{"formula": "3R-moly disulfide", "case": "Be dopant on a Mo site", "xc": "DD-RSH-CAM", "distance between Be and its nearest neighbor S in the 0 charge state [Å]": 2.04, "off-center displacement of Be (charge state 0) [Å]": 0.84, "distance between Be and its nearest neighbor S in the -1 charge state [Å]": 2.04, "off-center displacement of Be (charge state -1) [Å]": 0.82, "distance between Be and its nearest neighbor S in the -2 charge state [Å]": 2.04, "off-center displacement of Be (charge state -2) [Å]": 0.82}